SrCaMn8As4 [P2/m]
functional: DFT-r2SCAN
remark: doubtful: the cells may be in different spin or electronic states, so their differences needn't come from the stated change
density of states within about 0.4 eV of the Fermi level: 0.577 states/eV per atom
spin polarisation near the Fermi level: -23.67 %
largest spin moment on one atom: 3.775 μB

intermetallic Ti6W5Al [Immm, orthorhombic], under uniaxial strain of +3% in the [100] direction, other dimensions fixed
functional: DFT-PBEsol
density of states within about 0.4 eV of the Fermi level: 1.115 states/eV per atom
energy relative to the unstrained cell: 10.02 meV/atom
uniaxial stress, positive in tension: 7.526 GPa

TiAl2 [I41/amd], -0.75% biaxial strain in the (001) plane
functional: DFT (LDA)
density of states within about 0.4 eV of the Fermi level: 0.462 states/eV per atom

lanthanum silver oxide LaAg3O4 [Pm-3n, cubic], keeping the LaCu3O4 lattice
functional: DFT-HSE06
density of states within about 0.4 eV of the Fermi level: 0.245 states/eV per atom

V3Se4 [P-1]
functional: DFT (LDA)
density of states within about 0.4 eV of the Fermi level: 0.661 states/eV per atom
largest spin moment on one atom: 1.914 μB

MoAu5 [P2/m], +1.6% biaxial strain in the (001) plane
functional: DFT-r2SCAN
density of states within about 0.4 eV of the Fermi level: 0.483 states/eV per atom
largest spin moment on one atom: 2.240 μB

Fe5Pt6Ni [Cmmm]
functional: WC
density of states within about 0.4 eV of the Fermi level: 0.871 states/eV per atom
spin polarisation near the Fermi level: -45.33 %
largest spin moment on one atom: 3.098 μB

CeNbO4 [C2/c]
functional: DFT-PBEsol
density of states within about 0.4 eV of the Fermi level: 1.348 states/eV per atom
spin polarisation near the Fermi level: 71.12 %
largest spin moment on one atom: 0.736 μB